Computed values

We ran rev-vdW-DF2 on the reaction CH2C* → CHC* + H* on Ru(10-15) (remark: not checked against measurements) and found that its reaction energy with each species adsorbed separately is -0.49 eV.